Calculated properties

crystal & symmetry & system & functional & result \\
\hline
orthorhombic ordered LaTa$_{0.5}$Nb$_{1.5}$Ru$_2$ & C222 & - & optB86b-vdW & density of states within about 0.2 eV of the Fermi level 0.807 states/eV per atom \\
cubic VMo & Pm$\bar{3}$m & - & optB88-vdW & density of states within about 0.2 eV of the Fermi level 0.685 states/eV per atom; mean Fermi velocity 6.749 10⁵ m/s \\
orthorhombic YNi$_3$Ga$_2$ & Cmmm & - & GGA-PBEsol & density of states within about 0.2 eV of the Fermi level 0.762 states/eV per atom; shear modulus (Hill average) 64.24 GPa; Young's modulus (Hill average) 167.7 GPa; Drude plasma energy (mean over directions) 5.250 eV; resistivity times mean free path, ρλ (mean over directions) 8.662 10⁻¹⁶ Ω m²; Poisson's ratio (Hill average) 0.305 \\
D022 MoNi3 & I4/mmm & - & r²SCAN & density of states within about 0.2 eV of the Fermi level 0.714 states/eV per atom; mean Fermi velocity 3.229 10⁵ m/s; Drude plasma energy (mean over directions) 4.546 eV; Drude plasma energy (in the basal plane) 5.276 eV; resistivity times mean free path, ρλ (mean over directions) 8.741 10⁻¹⁶ Ω m²; resistivity times mean free path, ρλ (in the basal plane) 6.549 10⁻¹⁶ Ω m² \\
orthorhombic Au$_3$Cu$_5$ & Cmmm & - & PBEsol+D3 & density of states within about 0.2 eV of the Fermi level 0.270 states/eV per atom \\
AlP & I4mm & - & OFR2 & density of states within about 0.2 eV of the Fermi level 0.289 states/eV per atom; mean Fermi velocity 6.552 10⁵ m/s \\
tetragonal TiCoPdGa & I$\bar{4}$m2 & external pressure of 4 GPa & PBEsol+SOC & density of states within about 0.2 eV of the Fermi level 0.474 states/eV per atom \\
rhombohedral Ca$_2$Ni$_3$Au & R$\bar{3}$m & - & HSE & density of states within about 0.2 eV of the Fermi level 0.514 states/eV per atom; shear modulus (Hill average) 40.38 GPa; Young's modulus (Hill average) 105.8 GPa; elastic constant C11 148.8 GPa; elastic constant C12 58.86 GPa; elastic constant C13 66.79 GPa \\